First-principles data

[LDA (VWN)] Ru₅Pt₄ (I4/mmm): computed E_gap = 0.00 eV